Simulation summary

According to r²SCAN, Co5Ga3Sn2 (Cmcm) has a Bader partial charge averaged over Co sites of -0.26 e, a Bader partial charge averaged over Ga sites of 0.24 e and a Bader partial charge averaged over Sn sites of 0.29 e. According to r²SCAN, Hf3ZrN (Pm-3m) has a principal EFG component V_zz at the Hf site of -28.9 ×10²¹ V/m², an EFG asymmetry parameter η at the Hf site of 0.00, an absolute value of eQV_zz/h at the hafnium nucleus of 2356 MHz, a highest ν_NQR(Hf) of 505 MHz, a principal EFG component V_zz at the Zr site of 0.00 ×10²¹ V/m² and a principal EFG component V_zz at the N site of 0.00 ×10²¹ V/m². According to r2SCAN+rVV10, Pr2H2Br3Cl (P3m1) has a shortest Pr–H distance of 2.31 angstrom, a shortest Pr–Cl distance of 2.90 angstrom, a shortest H–Br distance of 3.03 angstrom and a shortest Pr–Br distance of 3.03 angstrom. According to r2SCAN+rVV10, Ti3Te5 (P-1) has a volume of 25.9 Å³ per atom. According to r²SCAN, V2Ni3Ge (P6_3/mmc) has a V atomic magnetic moment μ(V) of 1.36 μB, a Ni atomic magnetic moment μ(Ni) of 0.40 μB and a Ge atomic magnetic moment μ(Ge) of -0.05 μB. At the r2SCAN shifted to the HSE06 gap level, KSr4Sb3O12 (Im-3m) shows a direct absorption edge (α = 10 μm⁻¹) of 5.52 eV, a linear absorption coefficient (direct transitions, 589 nm) of 0.00 per μm and a η_max of an ideal 0.5 μm thick solar cell (direct transitions only) of 0.0 %. According to r²SCAN, Ti2Ag3 (P4/nmm) has an unscreened plasma frequency of 2.92 eV, a Fermi velocity v_F (rms) of 3.69 ×10⁵ m/s, an electrical resistivity times electron MFP of 21.6 ×10⁻¹⁶ Ω m², a smallest principal plasma frequency of 1.78 eV, a maximum Drude plasma frequency of 3.34 eV and a product of bulk resistivity and mean free path (ρ_0λ) along the optimal axis of 16.4 ×10⁻¹⁶ Ω m². At the r2SCAN+rVV10 level, Tl2NpI2Cl4 (C2/m) shows a m_e* at 4° from a of 6.5 m₀, an effective mass of electrons along the crystallographic b axis of 11 m₀ and an electron effective mass at 4° from c* of 16 m₀.